{"formula": "N dangling bond (backed by two Si) with added H near the interface of nitrided SiO2 on Si(001)", "case": "2.0 Å into the amorphous SiO2 from interface 2", "xc": "HISS", "remark": "one site in one model; a lower structure may be missing; the same calculation in HSE06 missed its lab check", "energy of passivation with H2 molecules as the source or sink of atoms (E_F midway between the Si VBM and CBM, negative if exothermic) [eV]": -2.31}
{"formula": "complex of one oxygen vacancy and 2 hydrogen atoms near the a-HfO2/a-In2O3 interface", "case": "2.4 Å into the amorphous In2O3 from interface 1", "xc": "HISS", "remark": "one site in one model; a lower structure may be missing; the passivant doesn't stay bonded at the defect; a nearby site is lower; a lower state of another sort isn't counted; not checked against measurements", "passivation reaction energy referenced to H2 molecules, with the Fermi level at mid-gap of amorphous In2O3 (negative = exothermic) [eV]": -3.14}
{"formula": "near-interface O vacancy with H incorporated in an amorphous Al2O3/bixbyite In2O3(001) stack", "case": "7.3 Å into the bixbyite In2O3 from interface 1", "xc": "DFT (r2SCAN)", "remark": "one site in one model; the passivant doesn't stay bonded at the defect; its depth differs with its charge; not checked against measurements", "ΔE_pass (vs. molecular H2, E_F at bixbyite In2O3 midgap, negative if exothermic) [eV]": -1.06}
{"formula": "O dangling bond (backed by one Si) with added H near the interface of SiO2 on Si0.75Ge0.25(110) strained to Si", "case": "5.8 Å into the amorphous SiO2 from interface 1", "xc": "hybrid DFT (HSE06)", "remark": "one site in one model; a lower structure may be missing; this method missed its lab check", "E_pass (vs. H2 molecules, E_F at Si0.75Ge0.25 midgap, exothermic if negative) [eV]": -2.06}
{"formula": "O vacancy with added 2 H near the interface of amorphous HfO2 on monolayer WSe2", "case": "2.0 Å into the amorphous HfO2 from interface 1", "xc": "HSE06+D3(BJ)", "remark": "one site in one model; the defect moves or rebonds away from this site; includes a wider rearrangement of the stack; a lower structure may be missing; not checked against measurements", "passivation reaction energy (negative if exothermic) exchanging atoms with H2 molecules (Fermi level at mid-gap of monolayer WSe2) [eV]": -0.56}
{"formula": "C dangling bond (backed by three Si, a C adatom over a second-layer C) with added H near the interface of SiO2 on the polar faces of 4H-SiC (model 2)", "case": "0.4 Å into the amorphous SiO2 from interface 1, the Si face, (0001), of 4H-SiC against SiO2", "xc": "hybrid DFT (HSE06)", "remark": "one site in one model; a lower structure may be missing; this method missed its lab check", "ΔE_r for passivation at E_F = (E_c + E_v)/2 of 4H-SiC (atoms exchanged with H2 molecules, negative = exothermic) [eV]": -1.45}
{"formula": "an N vacancy with added 2 H near the interface of Si3N4 on Si(001)", "case": "0.1 Å into the Si from interface 1", "xc": "hybrid DFT (HSE06)", "remark": "one site in one model; not checked against measurements", "energy of passivation with H2 molecules as the source or sink of atoms (E_F midway between the Si VBM and CBM, negative if exothermic) [eV]": -1.57}
{"formula": "W on In's site with added H near the interface of amorphous HfO2 on amorphous In3GaZn2O8", "case": "1.3 Å into the amorphous In3GaZn2O8 from interface 1", "xc": "hybrid DFT (HSE06)", "remark": "one site in one model; includes a wider rearrangement of the stack; its depth differs with its charge; not checked against measurements", "passivation reaction energy referenced to H2 molecules, with the Fermi level at mid-gap of amorphous In3GaZn2O8 (negative = exothermic) [eV]": -1.66}